Calculated properties

crystal; symmetry; system; functional; remark; result
TiZnCd2; P4/mmm; on the lattice of TiZnIn2; DFT-PBEsol; doubtful: differences from other cells or methods may come from unequal k-meshes, smearings or other settings; "shear modulus (Hill average) 32.33 GPa; Young's modulus (Hill average) 85.51 GPa; elastic constant C11 105.5 GPa; elastic constant C12 56.57 GPa; elastic constant C13 75.34 GPa; elastic constant C33 99.17 GPa"
orthorhombic cadmium tellurate; Pmn2₁, #31; -; DFT (r2SCAN); -; electron effective mass 0.29 m_e
monoclinic Nb-W-Mo compound NbW₂Mo₈; C2/m, #12; -2.4% (010) biaxial strain; DFT (r2SCAN); -; volume 15.4 Å³/atom
tetragonal Fe-Pd compound Fe₄Pd₃; I4/mmm, #139; -; DFT-PBEsol; -; "density of states within about 0.2 eV of the Fermi level 0.724 states/eV per atom; spin polarisation near the Fermi level -60.88 %; largest spin moment on one atom 2.877 μB"